## IMgScSe2 in No. 119, +2.25% [001]/[100] shear strain
DFT-PBEsol results
average nearest-neighbor distance: 2.647 Å
shortest I nearest-neighbour distance: 3.004 Å
distance from I to its farthest first-shell neighbor: 3.021 Å

## BGe2Nb in No. 160
PET-OMat-S (machine-learned potential) results
volume: 16 Å^3/atom

## Ag3AsCa3P2 in No. 190
DFT-PBEsol results
polycrystalline transverse sound velocity: 2.886 km s⁻¹
Debye temperature from elastic wave velocities: 353.7 K

## Pt3RuSi4Zr4 in No. 6, +3% uniaxial strain parallel to [010]
DFT-PBE results
remark: doubtful
distance from Ru to its farthest first-shell neighbor: 2.483 Å